* O$_7$WY$_3$ [No. 63]: r²SCAN+U bulk modulus B 163 GPa
* Cu$_2$O$_3$Ti [No. 12]: r²SCAN+U bulk modulus B 96 GPa
* Si$_5$Te$_2$Ti$_9$ [No. 14]: PBEsol bulk modulus B 134 GPa
* monoclinic O$_6$WY$_2$: r²SCAN bulk modulus B 165 GPa
* GeNi$_3$O$_{16}$V$_4$ [No. 2]: r²SCAN+U bulk modulus B 101 GPa
* S$_2$Sc$_2$Te [No. 43]: r²SCAN bulk modulus B 51 GPa
* Ge$_6$La$_2$Pd [No. 64]: r²SCAN bulk modulus B 87 GPa
* Rh$_{19}$Ru$_8$Ta [No. 156]: r²SCAN bulk modulus B 295 GPa
* NaO$_{24}$TcY$_{11}$Zr$_3$ [No. 1]: r²SCAN bulk modulus B 143 GPa
* Ir$_4$KNaSi$_4$Zn$_2$ [No. 51]: r²SCAN+rVV10 bulk modulus B 57 GPa
* O$_4$Y$_2$ [No. 12]: r²SCAN+rVV10 bulk modulus B 143 GPa
* NiRuW$_2$ [No. 139]: r²SCAN bulk modulus B 306 GPa